DFT results

Zr₄FeAg (P4/mcc) by PET-OMat-S (machine-learned potential) => bulk modulus 97 GPa
zincblende CdS by AFQMC => bulk modulus 66 GPa; vs measured: CdS (hexagonal, P63mc): bulk modulus 61.4 GPa (single crystal, 293 K, Reuss value from single-crystal elastic constants)
Sc₆Sn₂N (Fm-3m) by PBEsol => bulk modulus 87 GPa
Sr₂CuGe₂ (C2/m) by PBEsol => bulk modulus 47 GPa